H-covered Si(110), reaction Si2H6(g) + H* → Si2H5* + H2(g) (exchange with a surface group; the molecule's Si atom gives one of its own H atoms to the leaving group, and takes the surface's) at a surface Si atom, periodic surface cell, 1.25 nm² by transition-state theory on ωB97M-V//r²SCAN+rVV10 with a CCSD(T) cluster correction (remark: not checked against measurements) → log10(rate/s⁻¹) per free site from the gas at 1 Torr, 400 °C -11.2, log10(rate/s⁻¹) per free site from the gas at 1 Torr, 600 °C -7.7, log10(rate/s⁻¹) per free site from the gas at 1 Torr, 800 °C -5.4, log10(rate/s⁻¹) per free site from the gas at 1 Torr, 1000 °C -3.8, log k (base 10, s⁻¹) referenced to the adsorbed state, T = 400 °C -3.3, log k (base 10, s⁻¹) referenced to the adsorbed state, T = 600 °C 0.5
bare α-quartz SiO2(0001), closed by siloxane bridges, etch step (*O)4Si + H2O(g) → (*O)3Si(OH) + *OH (H2O breaking the Si-O back bond), supercell cross-section 1.44 nm² by transition-state theory on HSE06-D3(BJ)//r²SCAN+rVV10 with a CCSD(T) cluster correction (remark: r2SCAN+rVV10 missed its lab check on barriers; a higher saddle may lie on the way) → log10(r/s⁻¹) for barrier crossing per vacant site from the gas at 1 Torr and 25 °C -41.2, log10(r/s⁻¹) for barrier crossing per vacant site from the gas at 1 Torr and 250 °C -22.9, log10(r/s⁻¹) for barrier crossing per vacant site from the gas at 1 Torr and 600 °C -13.1, decadic logarithm of the barrier-crossing rate constant in s⁻¹ from the adsorbed state at 25 °C -35.4, decadic logarithm of the barrier-crossing rate constant in s⁻¹ from the adsorbed state at 250 °C -16.3